Compound  Space group  Case  Method  Result
trigonal In2C3Te3  P3m1, No. 156  temperature: 300  r2SCAN+rVV10  four-phonon contribution to the total scattering rate of heat-carrying phonons at 300 K (BTE, r2SCAN) 3.7 %; phonon MFP at 50% of cumulative κL at 300 K from the Boltzmann transport equation with r2SCAN 161.7 nm
orthorhombic CaCuPt2O6  Cmmm, No. 65  temperature: 300  DFT-r2SCAN  four-phonon contribution to the total scattering rate of heat-carrying phonons at 300 K (BTE, r2SCAN) 6.0 %; phonon MFP at 50% of cumulative κL at 300 K from the Boltzmann transport equation with r2SCAN 128.8 nm
trigonal YMnAsO6  P312, No. 149  temperature: 300  DFT-r2SCAN  four-phonon contribution to the total scattering rate of heat-carrying phonons at 300 K (BTE, r2SCAN) 3.2 %; phonon MFP at 50% of cumulative κL at 300 K from the Boltzmann transport equation with r2SCAN 39.6 nm; κ_lat/α_linear (r2SCAN, 300 K) 3.06 MW/m
α-GdB3O6  -  temperature: 300  DFT-r2SCAN  four-phonon contribution to the total scattering rate of heat-carrying phonons at 300 K (BTE, r2SCAN) 11.8 %; phonon MFP at 50% of cumulative κL at 300 K from the Boltzmann transport equation with r2SCAN 4.4 nm
rhombohedral ZrTiRu2Rh2Al2  R3m, No. 160  temperature: 300  DFT-r2SCAN  four-phonon contribution to the total scattering rate of heat-carrying phonons at 300 K (BTE, r2SCAN) 3.0 %; phonon MFP at 50% of cumulative κL at 300 K from the Boltzmann transport equation with r2SCAN 55.9 nm
trigonal BaGe4O9  P321, No. 150  temperature: 300  DFT-r2SCAN  four-phonon contribution to the total scattering rate of heat-carrying phonons at 300 K (BTE, r2SCAN) 7.3 %; phonon MFP at 50% of cumulative κL at 300 K from the Boltzmann transport equation with r2SCAN 30.1 nm
cubic Mg4B6O13  I-43m, No. 217  temperature: 300  DFT-r2SCAN  four-phonon contribution to the total scattering rate of heat-carrying phonons at 300 K (BTE, r2SCAN) 3.0 %
triclinic Tl2MgNiAl10F36  P-1, No. 2  temperature: 300  DFT-r2SCAN  four-phonon contribution to the total scattering rate of heat-carrying phonons at 300 K (BTE, r2SCAN) 9.8 %; phonon MFP at 50% of cumulative κL at 300 K from the Boltzmann transport equation with r2SCAN 2.7 nm